Calculated properties

LiNbO3 (space group R3c), cleavage on the (10-10) plane, LiNbO3-type structure, a corrugated cut whose sides interlock by 0.24 Å, with O outermost on one side and Li and O on the other | r2SCAN (remark: not checked against measurements) | maximum traction under rigid separation 36.4 GPa | critical opening δc at peak cohesive stress 0.55 Å
wurtzite gallium nitride (space group #186), Os incorporated on the Ga sublattice, charge 0, spin 1/2, about Cs symmetry, nucleus: Ga with 4 N at 1.93 to 1.95 Å, 3.13 Å from the atom with the most spin, mean of 2 alike | DD-PBE0 on HSE06 geometries | ∫(ρ↑ − ρ↓) dV over the atom's Voronoi cell 0.012 electrons
reaction cyclo[C(CH3)N(CH3)SiHN(CH3)]* → SiHN(C(CH3)(NCH3))(CH3)* on Ni/Si-terminated NiSi(010) (axes b < a < c) | harmonic transition-state theory on RPBE//rev-vdW-DF2 | log10(kf/s⁻¹) at 200 °C 13.0 | log10(kf/s⁻¹) at 300 °C 13.1 | log10(kf/s⁻¹) at 400 °C 13.1 | log10 of the reverse rate constant in s⁻¹ at 300 °C 11.7
gaseous SbMe2(NHtBu), name: (tert-butylamido)dimethylantimony | binary-encounter-Bethe (BEB) theory on Hartree-Fock orbitals with an ωB97M-V threshold (remark: this method missed its lab check) | maximum total ionisation cross section by electron impact 23.5 Å²